compound  system  functional  remark  activation energy relative to the separately adsorbed reactants [eV]
reaction Mo(CO)6* + O* → Mo(CO)5* + CO2* on the Mo(321) surface  -  RPBE//rev-vdW-DF2  a lower path, on which other bonds change too, may exist  2.27
the reaction Ru(EtCp)(dmpd)* + O* → Ru(cyclo[C(CHCH3)CHCHCHCH])(dmpd)* + OH* on Ru(0001) precovered with 7.5 O per nm²  1.59 nm² cell, dmpd: 2,4-dimethylpentadienyl  r²SCAN+rVV10//rev-vdW-DF2  the same calculation in rev-vdW-DF2 missed its lab check on clean surfaces' barriers; the barrier may be too high, as the path starts above the reactants' lowest state  1.68